Calculations on the (001) surface plane of ScAu3 in Pmmn (14.9 Å film) with r2SCAN yield a D(E) averaged from about 0.2 eV below to about 0.2 eV above EF of 0.432 states/eV per atom.

With r²SCAN+SOC, we obtain for Zr2MoGe2 in P4/mbm a D(E) averaged from about 0.2 eV below to about 0.2 eV above EF of 0.300 states/eV per atom.